Computed values

1. NaSbP₂S₆ (P2₁, monoclinic): DFT (r2SCAN) net spin moment 0.00 μ_B/atom
2. Tl₂Si₄O₉ (P6₃/m, hexagonal): DFT (r2SCAN) net spin moment 0.00 μ_B/atom
3. PbAlI₅ (P4/n, tetragonal): r2SCAN+rVV10 net spin moment 0.00 μ_B/atom
4. Ti₂TcIn (P4/mmm, tetragonal): DFT (r2SCAN) net spin moment 0.00 μ_B/atom
5. cesium orthoborate (Pbam, orthorhombic): DFT (r2SCAN) net spin moment 0.00 μ_B/atom
6. niobium arsenide (P-6m2, hexagonal): DFT (r2SCAN) net spin moment 0.00 μ_B/atom
7. Na₄I₃Br (Pm-3m, cubic): r2SCAN+rVV10 net spin moment 0.00 μ_B/atom
8. LiCo2FeO4 (I-42m): r2SCAN+U net spin moment 0.12 μ_B/atom